First-principles data

Zr3YGdN5 (space group No. 160) by r2SCAN -> energy of formation -1.93 eV per atom
Co7Ge (space group No. 229) by r2SCAN -> energy of formation -0.01 eV per atom